{"formula": "orthorhombic AlCePt", "sg": "Imm2, #44", "case": "(130) slab", "xc": "r2SCAN", "surface energy [J/m2]": 1.18}
{"formula": "orthorhombic In2Se5Tl4", "sg": "Pna2_1, #33", "case": "(001) slab", "xc": "r2SCAN+rVV10", "surface energy [J/m2]": 0.29}
{"formula": "BeMoN2", "sg": "R3m", "case": "(0001) surface", "xc": "r2SCAN", "remark": "may be polar", "surface energy [J/m2]": 2.27}
{"formula": "Be4BO4N", "sg": "Cmc21", "case": "(010) surface", "xc": "r2SCAN", "surface energy [J/m2]": 0.97}
{"formula": "monoclinic C5H4", "sg": "Cm, #8", "case": "(010) slab", "xc": "r2SCAN+rVV10", "surface energy [J/m2]": 0.12}
{"formula": "orthorhombic CaMnO3", "sg": "Cmcm, #63", "case": "(152) slab", "xc": "r2SCAN", "surface energy [J/m2]": 1.31}
{"formula": "tetragonal CoGd", "sg": "I4_1/amd, #141", "case": "(105) slab", "xc": "r2SCAN", "surface energy [J/m2]": 1.41}
{"formula": "B2S3", "sg": "I213", "case": "(100) surface", "xc": "r2SCAN", "surface energy [J/m2]": 0.08}
{"formula": "rhombohedral S3Sb4", "sg": "R-3m, #166", "case": "(11-26) slab", "xc": "r2SCAN+rVV10", "remark": "perhaps lowered by a distortion", "surface energy [J/m2]": 0.46}
{"formula": "tetragonal AlPtSc", "sg": "I4mm, #107", "case": "(112) slab", "xc": "r2SCAN", "surface energy [J/m2]": 1.29}
{"formula": "tetragonal As2Ba3Cd2O5Sc2", "sg": "I4/mmm, #139", "case": "(101) slab", "xc": "r2SCAN", "surface energy [J/m2]": 0.85}
{"formula": "orthorhombic Co4FePbY12", "sg": "Immm, #71", "case": "(011) slab", "xc": "r2SCAN", "surface energy [J/m2]": 1.12}
{"formula": "Sc3Pt2In3", "sg": "P-62m", "case": "(11-21) surface", "xc": "r2SCAN", "surface energy [J/m2]": 1.22}
{"formula": "tetragonal Al3Nb15Sn2", "sg": "P-4m2, #115", "case": "(100) slab", "xc": "r2SCAN", "surface energy [J/m2]": 2.15}
{"formula": "hexagonal Fe2Ge3H3KO11", "sg": "P6_3/m, #176", "case": "(11-20) slab", "xc": "r2SCAN+U", "surface energy [J/m2]": 1.04}
{"formula": "trigonal AsBe6P3", "sg": "P-3m1, #164", "case": "(10-10) slab", "xc": "r2SCAN", "surface energy [J/m2]": 0.48}
{"formula": "tetragonal Al2GaNi4", "sg": "I4/mmm, #139", "case": "(105) slab, no spin", "xc": "r2SCAN", "surface energy [J/m2]": 1.87}
{"formula": "monoclinic Hf5O32Th10Ti", "sg": "P2, #3", "case": "(100) slab", "xc": "r2SCAN", "surface energy [J/m2]": 2.49}
{"formula": "trigonal Mn8Ti3Zr", "sg": "P3m1, #156", "case": "(20-21) slab, no spin", "xc": "PBEsol", "surface energy [J/m2]": 3.19}
{"formula": "monoclinic Cu2O15V6", "sg": "C2/m, #12", "case": "(401) slab", "xc": "r2SCAN", "surface energy [J/m2]": 0.56}
{"formula": "rhombohedral Be12C5MgN2", "sg": "R-3m, #166", "case": "(01-15) slab", "xc": "r2SCAN", "remark": "may be polar", "surface energy [J/m2]": 1.82}
{"formula": "monoclinic Al4B11Be5KO28", "sg": "P2, #3", "case": "(011) slab", "xc": "r2SCAN", "surface energy [J/m2]": 1.46}
{"formula": "cubic C3Sc4", "sg": "I-43d, #220", "case": "(100) slab", "xc": "r2SCAN", "remark": "may be polar", "surface energy [J/m2]": 2.13}
{"formula": "hexagonal Li5N2Ni", "sg": "P6/mmm, #191", "case": "(21-30) slab", "xc": "r2SCAN", "surface energy [J/m2]": 0.66}
{"formula": "orthorhombic As2Au2BaSr", "sg": "Pnnm, #58", "case": "(110) slab", "xc": "r2SCAN+rVV10", "surface energy [J/m2]": 0.83}
{"formula": "tetragonal Cu3Ga5Mn8", "sg": "P4/mmm, #123", "case": "(110) slab", "xc": "r2SCAN", "surface energy [J/m2]": 1.50}
{"formula": "cubic Ba2O6PbW", "sg": "Fm-3m, #225", "case": "(100) slab", "xc": "r2SCAN", "remark": "perhaps lowered by a distortion", "surface energy [J/m2]": 0.45}
{"formula": "cubic O3Sb2", "case": "(551) slab", "xc": "r2SCAN", "surface energy [J/m2]": 0.11}
{"formula": "rhombohedral C12Cs4Fe2LiMgN12", "sg": "R-3m, #166", "case": "(10-11) slab", "xc": "r2SCAN", "surface energy [J/m2]": 0.35}
{"formula": "orthorhombic AuCu2Sn", "sg": "Pmmn, #59", "case": "(201) slab", "xc": "r2SCAN", "surface energy [J/m2]": 0.72}
{"formula": "monoclinic Rb3SiTe3", "sg": "C2/m, #12", "case": "(110) slab", "xc": "r2SCAN", "surface energy [J/m2]": 0.22}
{"formula": "Th2MnAl3", "sg": "P63/mmc", "case": "(11-20) surface", "xc": "r2SCAN", "surface energy [J/m2]": 1.48}